Within r²SCAN on r²SCAN+rVV10 geometries, intact adsorbed Hf(MeCp)2Me(OMe) on amorphous SiO₂ with a surface OH density of 4.1 nm⁻² (coverage = 0.69/nm2) (remark: one small patch, and a learned potential made the glass; the surface is metastable, as it has a lower form) is found to have a shift of the vacuum level by the adsorbate (relative to the adsorbate-free surface) of -0.43 eV.